HSE06 predicts that La2Bi2In2O [I4/mmm, tetragonal] has a calculated band gap of 0.00 eV.
LDA gives RbMnS2 [I-4m2, tetragonal] (same cell size and shape as RbMnSe2) a density of states within about 0.2 eV of the Fermi level of 0.679 states/eV per atom, a mean Fermi velocity of 2.479 10⁵ m/s, a spin polarisation near the Fermi level of 40.27 %, a largest spin moment on one atom of 3.297 μB, a magnetocrystalline anisotropy (positive for an easy axis) of 0.071 meV/atom and a magnetocrystalline anisotropy per volume (positive for an easy axis) of 0.447 MJ/m³.
PBEsol predicts that LuSbO4 [P2/c, monoclinic] (remark: doubtful) has a hole mass (harmonic mean over directions) of 2.667 m_e.
HSE06 gives WCr2PtC [P4/mmm, tetragonal] a volume of 12.9 Å³ per atom.
TPSSh gives GaY3N4 [C2/m, monoclinic] a calculated smallest direct gap of 1.976 eV.
HSE06 gives Cs2MnF5 [P4/mmm, tetragonal] ((001) in-plane biaxial strain of +1.5%, no out-of-plane cell relaxation) (remark: not the ground state) a largest spin moment on one atom of 3.771 μB.
PBEsol predicts that Ta2Se3 [P21/m, monoclinic] (ε_biax = -0.75% in the (100) plane) has a density of states within about 0.2 eV of the Fermi level of 0.364 states/eV per atom, an energy relative to the unstrained cell of 1.305 meV/atom and a mean in-plane stress, positive in tension of -1.510 GPa.
PBEsol+SOC predicts that CrRh2Pb [I4/mmm, tetragonal] has a density of states within about 0.4 eV of the Fermi level of 0.660 states/eV per atom, a largest spin moment on one atom of 2.968 μB and a largest orbital moment on one atom, in size of 0.001 μB.
PBEsol predicts that Nb3C2 [P4/mbm] (remark: without LO-TO splitting) has a highest zone-center phonon of 548 cm⁻¹.
SevenNet-0 (machine-learned potential) gives Fe5B2 [Cmmm, orthorhombic] a lowest optical phonon at the zone centre (negative if imaginary) of 128.0 cm⁻¹.
PBEsol predicts that Zr4ZnCdC2 [P-6m2, hexagonal] has a calculated band gap of 0.00 eV.
PBEsol+DMFT gives LiLuPdGe [F-43m, cubic] a largest lasting moment of a d shell in the paramagnet of 0.028 μB and a largest instantaneous moment of a d shell of 0.779 μB.